compound	case	functional	remark	result
(101) surface of α-cristobalite SiO2 with a single-silanol density of 4.9 nm⁻²	etch step (*O)3Si(NH2) + HCl(g) → (*O)2SiCl(NH2) + *OH (HCl breaking the Si-O back bond), simulation box with 1.63 nm² in-plane area	HSE06-D3(BJ)//r2SCAN+rVV10	r2SCAN+rVV10 missed its lab check on barriers; a higher saddle may lie on the way; a proton is already shared or passed in the adsorbed state	barrier height ΔE‡ above the adsorbed pre-reaction complex 1.96 eV; effective barrier (largest energy rise from an earlier to a later state along the pathway) 1.96 eV
Cl-terminated Ge(100)-(2×1), one Cl per dimer atom	etch step (*Ge)2(*GeCl)GeCl + F(g) → (*Ge)2GeClF + *GeCl• (F• breaking the Ge-Ge dimer bond), periodic surface cell, 1.28 nm² in area	HSE06-D3(BJ)//r2SCAN+rVV10	this method missed its lab check on barriers; a barrierless path may exist; a lower path may exist; any barrier to the etchant's arrival is left out; its electronic state is in doubt; semilocal DFT tends to lower or remove radicals' barriers; the saddle covers only a later part of the step	transition-state energy relative to the initial state of the path 0.12 eV; TS energy relative to separated reactants -2.37 eV
amorphous Al2O3 with 7.2 F per nm²	etch step HCl(g) → Cl (on 1 Al) + H (on 1 O), with the surface's O-Al and O-Al parted (HCl splitting its H-Cl bond, starting over Al and O), 1.11 nm² cell	r2SCAN+rVV10	not checked against measurements; a lower path may exist; a surface atom is also pulled from its site; one patch of a glass that a learned potential made; the surface is metastable, as it has a lower form	barrier height ΔE‡ above the adsorbed pre-reaction complex 0.40 eV; barrier height relative to the separated reactants -0.28 eV; ΔE‡_rev 0.87 eV
(100) surface of Si0.5Ge0.5 whose dimers each carry OH on silicon and H on germanium, on alternate sides of the row	etch step (*GeH)(*Si)2Si(OH) + HF(g) → (*GeH)(*Si)2SiF + H2O(g) (HF replacing OH), reactant geometry at Si: r(Si–O) = 1.66, r(Si–Si) = 2.35 and 2.36, r(Si–Ge) = 2.47 Å, scissile bond 1.66 Å, A_cell = 1.22 nm²	rev-vdW-DF2//r2SCAN+rVV10	r2SCAN+rVV10 missed its lab check on barriers; one random arrangement of the alloy	barrier height ΔE‡ above the adsorbed pre-reaction complex 1.03 eV; barrier height relative to the separated reactants 0.37 eV; activation energy of the reverse reaction starting from the adsorbed products 1.17 eV